First-principles data

r²SCAN run on tetragonal Ni₉H in I4/mmm, #139, species: H2, start: crystal (remark: the crystal is unstable) finished: mean energy to give off all its H2 = -0.42 eV per molecule